Computed values

Crystal  Symmetry  Method  Remark  Formation energy from the elements [eV atom⁻¹]
tetragonal Ti$_{7}$Bi  I4/mmm  PET-MAD-S 1.6 (machine-learned potential)  -  -0.08
trigonal Nb$_{2}$CoNi$_{2}$Si$_{4}$  P3m1  SCAN  doubtful: it includes the strain energy of another functional's geometry  -0.22
monoclinic Ba$_{2}$Au$_{6}$MgTl$_{5}$  Pm  PET-MAD-S 1.6 (machine-learned potential)  -  -0.42
tetragonal Co$_{4}$Ga  I4/m  MACE-MPA-0 (machine-learned potential)  -  -0.08
orthorhombic Cs$_{2}$Cu$_{2}$SnTe$_{4}$  C222  AM05  doubtful: it includes the strain energy of another functional's geometry  -0.41
cubic Fe$_{7}$Ge  Fm-3m  SevenNet-l3i5 (machine-learned potential)  -  -0.08
tetragonal Ta$_{2}$Ti$_{2}$WRu$_{3}$  P4mm  DFT-r2SCAN  -  -0.50
hexagonal Sr$_{2}$NiCu  P6$_{3}$/mmc  MACE-MPA-0 (machine-learned potential)  -  -0.09
hexagonal ordered Ti$_{2}$Sn$_{0.5}$Si$_{0.5}$N  P-6m2  DFT-r2SCAN  -  -1.23
monoclinic C$_{6}$H$_{4}$BCl$_{3}$N$_{2}$Te  C2/m  DFT (LDA)  doubtful: it includes the strain energy of another functional's geometry  -0.31
HfWS2Te2  P3m1  vdW-DF  doubtful: it includes the strain energy of another functional's geometry  -0.66
cubic Ba$_{2}$LaCoO$_{6}$  Fm-3m  DFT-PBEsol  -  -2.36
Fe3Al2Si  P-3m1  SevenNet-l3i5 (machine-learned potential)  -  -0.46
tetragonal Ti$_{3}$Ir  P4/mmm  DFT-HSE06  -  -0.56
tetragonal Sc$_{2}$OsPd  P4/mmm  DFT-r2SCAN  -  -0.79
NiGa2O4  Imma  DFT-PBEsol  -  -1.62